Calculated properties

orthorhombic Cs3ScAs2 in Ibam, #72 by r2SCAN+rVV10 → average QTAIM atomic volume of Cs 41.1 Å^3, average QTAIM atomic volume of Sc 13.1 Å^3, average QTAIM atomic volume of As 48.6 Å^3
hexagonal Sr2Zn6Si3 in P-62m, #189 by DFT (r2SCAN) → average QTAIM atomic volume of Sr 18.3 Å^3, average QTAIM atomic volume of Zn 17.2 Å^3, average QTAIM atomic volume of Si 23.6 Å^3
monoclinic HgSiTe3 in C2/m, #12 by r2SCAN+rVV10 → average QTAIM atomic volume of Hg 29.0 Å^3, average QTAIM atomic volume of Si 15.9 Å^3, average QTAIM atomic volume of Te 40.3 Å^3
CsSrTaSe4 in P21/m by r2SCAN+rVV10 → average QTAIM atomic volume of Cs 39.5 Å^3, average QTAIM atomic volume of Sr 20.1 Å^3, average QTAIM atomic volume of Ta 15.7 Å^3, average QTAIM atomic volume of Se 40.5 Å^3
orthorhombic RbHTe in Amm2, #38 by r2SCAN+rVV10 → average QTAIM atomic volume of Rb 30.4 Å^3, average QTAIM atomic volume of H 8.7 Å^3, average QTAIM atomic volume of Te 52.2 Å^3
monoclinic K2Al2Sb3 in P2_1/c, #14 by r2SCAN+rVV10 → average QTAIM atomic volume of K 23.5 Å^3, average QTAIM atomic volume of Al 10.9 Å^3, average QTAIM atomic volume of Sb 50.6 Å^3
C15H14O5S in P-1 by r2SCAN+rVV10 → average QTAIM atomic volume of C 10.1 Å^3, average QTAIM atomic volume of H 6.4 Å^3, average QTAIM atomic volume of O 16.8 Å^3, average QTAIM atomic volume of S 5.8 Å^3
orthorhombic Bi2NiRuO8 in Cmmm, #65 by r2SCAN+U → average QTAIM atomic volume of Bi 13.2 Å^3, average QTAIM atomic volume of Ni 9.2 Å^3, average QTAIM atomic volume of Ru 10.6 Å^3, average QTAIM atomic volume of O 12.5 Å^3
orthorhombic LaMg5Cu2 in Immm, #71 by DFT (r2SCAN) → average QTAIM atomic volume of La 27.0 Å^3, average QTAIM atomic volume of Mg 11.8 Å^3, average QTAIM atomic volume of Cu 44.0 Å^3
tetragonal SrMg30CoO32 in P4/mmm, #123 by r2SCAN+U → average QTAIM atomic volume of Sr 13.1 Å^3, average QTAIM atomic volume of Mg 4.5 Å^3, average QTAIM atomic volume of Co 8.8 Å^3, average QTAIM atomic volume of O 14.3 Å^3
tetragonal VNiPd14 in P4/mmm, #123 by DFT (r2SCAN) → average QTAIM atomic volume of V 9.8 Å^3, average QTAIM atomic volume of Ni 11.1 Å^3, average QTAIM atomic volume of Pd 15.2 Å^3
K2NiF4-type Sr2ZrO4 by DFT (r2SCAN) → average QTAIM atomic volume of Sr 17.7 Å^3, average QTAIM atomic volume of Zr 9.6 Å^3, average QTAIM atomic volume of O 15.8 Å^3
hexagonal CaCu6Sb4 in P-6, #174 by DFT (r2SCAN) → average QTAIM atomic volume of Ca 14.4 Å^3, average QTAIM atomic volume of Cu 14.2 Å^3, average QTAIM atomic volume of Sb 25.7 Å^3
Hf4InC2P in P-6m2 by DFT (r2SCAN) → average QTAIM atomic volume of Hf 13.2 Å^3, average QTAIM atomic volume of In 28.3 Å^3, average QTAIM atomic volume of C 14.6 Å^3, average QTAIM atomic volume of P 20.9 Å^3
trigonal Ba2PdBi6 in P-3m1, #164 by r2SCAN+rVV10 → average QTAIM atomic volume of Ba 27.9 Å^3, average QTAIM atomic volume of Pd 21.9 Å^3, average QTAIM atomic volume of Bi 34.8 Å^3
hexagonal PuNiGa in P-62m, #189 by DFT (r2SCAN) → average QTAIM atomic volume of Pu 20.4 Å^3, average QTAIM atomic volume of Ni 15.7 Å^3, average QTAIM atomic volume of Ga 16.6 Å^3
tetragonal Sc6InBi in P4/mmm, #123 by DFT (r2SCAN) → average QTAIM atomic volume of Sc 17.7 Å^3, average QTAIM atomic volume of In 40.4 Å^3, average QTAIM atomic volume of Bi 42.1 Å^3
monoclinic HgH2S in C2/m, #12 by r2SCAN+rVV10 → average QTAIM atomic volume of Hg 32.6 Å^3, average QTAIM atomic volume of H 6.5 Å^3, average QTAIM atomic volume of S 28.3 Å^3
cubic UCo2 in Fd-3m, #227 by DFT (r2SCAN) → average QTAIM atomic volume of U 17.7 Å^3, average QTAIM atomic volume of Co 11.5 Å^3
orthorhombic Ba3Ag2In9 in Immm, #71 by DFT (r2SCAN) → average QTAIM atomic volume of Ba 28.0 Å^3, average QTAIM atomic volume of Ag 25.4 Å^3, average QTAIM atomic volume of In 29.0 Å^3
triclinic LaZr9O20 in P1, #1 by DFT (r2SCAN) → average QTAIM atomic volume of La 16.7 Å^3, average QTAIM atomic volume of Zr 10.1 Å^3, average QTAIM atomic volume of O 12.4 Å^3
Y2Ag5Al5 in Pmmm by DFT (r2SCAN) → average QTAIM atomic volume of Y 16.9 Å^3, average QTAIM atomic volume of Ag 23.3 Å^3, average QTAIM atomic volume of Al 15.1 Å^3
trigonal SrAl2SnSi in P3m1, #156 by DFT (r2SCAN) → average QTAIM atomic volume of Sr 20.4 Å^3, average QTAIM atomic volume of Al 11.2 Å^3, average QTAIM atomic volume of Sn 43.9 Å^3, average QTAIM atomic volume of Si 39.6 Å^3
orthorhombic FrZnI3 in Cmc2_1, #36 by r2SCAN+rVV10 → average QTAIM atomic volume of Fr 46.4 Å^3, average QTAIM atomic volume of Zn 15.2 Å^3, average QTAIM atomic volume of I 50.1 Å^3
Ba2InGa4Ge3 in P-4m2 by DFT (r2SCAN) → average QTAIM atomic volume of Ba 26.7 Å^3, average QTAIM atomic volume of In 25.4 Å^3, average QTAIM atomic volume of Ga 20.9 Å^3, average QTAIM atomic volume of Ge 25.4 Å^3
monoclinic Na4MgSi2Se6 in C2, #5 by DFT (r2SCAN) → average QTAIM atomic volume of Na 9.8 Å^3, average QTAIM atomic volume of Mg 6.5 Å^3, average QTAIM atomic volume of Si 10.7 Å^3, average QTAIM atomic volume of Se 39.9 Å^3
cubic Zr2AgGa in Fm-3m, #225 by DFT (r2SCAN) → average QTAIM atomic volume of Zr 16.7 Å^3, average QTAIM atomic volume of Ag 22.0 Å^3, average QTAIM atomic volume of Ga 22.4 Å^3
rhombohedral La2IrZn16 in R3m, #160 by DFT (r2SCAN) → average QTAIM atomic volume of La 22.2 Å^3, average QTAIM atomic volume of Ir 21.1 Å^3, average QTAIM atomic volume of Zn 15.2 Å^3
Mg2Ru3Ga5 in C2/c by DFT (r2SCAN) → average QTAIM atomic volume of Mg 6.0 Å^3, average QTAIM atomic volume of Ru 21.5 Å^3, average QTAIM atomic volume of Ga 15.6 Å^3
tetragonal Pd4AuIn3 in P4/mmm, #123 by DFT (r2SCAN) → average QTAIM atomic volume of Pd 17.5 Å^3, average QTAIM atomic volume of Au 19.3 Å^3, average QTAIM atomic volume of In 15.7 Å^3
trigonal Y3AsSe2 in P-3m1, #164 by DFT (r2SCAN) → average QTAIM atomic volume of Y 16.0 Å^3, average QTAIM atomic volume of As 32.9 Å^3, average QTAIM atomic volume of Se 32.2 Å^3
rhombohedral MgNi2SbO6 in R3, #146 by r2SCAN+U → average QTAIM atomic volume of Mg 4.7 Å^3, average QTAIM atomic volume of Ni 8.3 Å^3, average QTAIM atomic volume of Sb 9.1 Å^3, average QTAIM atomic volume of O 12.1 Å^3